According to r²SCAN, HfRhAuZn in I-4m2 has a position of the reflectivity dip of 420 nm and a reflectance at the dip minimum of 46 %.

According to r²SCAN, CaY2Pd3Al3 in No. 38 has a position of the reflectivity dip of 460 nm and a reflectance at the dip minimum of 42 %.

At the r²SCAN level, Sr2CuIn3 in No. 69 shows a position of the reflectivity dip of 410 nm and a reflectance at the dip minimum of 41 %.

According to r²SCAN, Rh2NbGa in No. 139 has a position of the reflectivity dip of 740 nm and a reflectance at the dip minimum of 52 %.

According to r²SCAN, Cs3RbTl2F9 in No. 164 has a position of the reflectivity dip of 500 nm and a reflectance at the dip minimum of 2 %.

At the r2SCAN+rVV10 level, BaIrGa in No. 129 shows a position of the reflectivity dip of 530 nm and a reflectance at the dip minimum of 42 %.

At the r2SCAN+rVV10 level, YBiS in No. 129 shows a position of the reflectivity dip of 390 nm and a reflectance at the dip minimum of 21 %.

According to r²SCAN, Ti3PtC in No. 63 has a position of the reflectivity dip of 460 nm and a reflectance at the dip minimum of 43 %.